Simulation summary

(0001) cleavage with Cu replacing Ru atoms at the fracture plane in Ru (elemental ruthenium) (space group P6$_{3}$/mmc) (Cu areal density 5.26 nm⁻², i.e. 1 per 3 in-plane primitive cells, uncharged cell, interlayer spacing 2.13 Å at the cut) was studied in r²SCAN+rVV10 on r²SCAN geometries (remark: not checked against measurements), where its rigid ΔW$_{sep}$ per Cu atom (doped minus pure crystal) equals -0.98 eV, its σ$_{max}$ of the rigid traction–separation curve (estimated at the r²SCAN peak position) equals 37.9 GPa and its relative change in maximum cleavage stress with respect to the pristine crystal, estimated at the separation where the r²SCAN traction peaks equals -9.9 %.